First-principles data

Within r²SCAN+SOC, intermetallic AuGa(10$\bar{1}$0) surface (space group P6$_{3}$/mmc) (t$_{film}$ = 10.0 Å) is found to have a density of states within about 0.2 eV of the Fermi level of 0.414 states/eV per atom.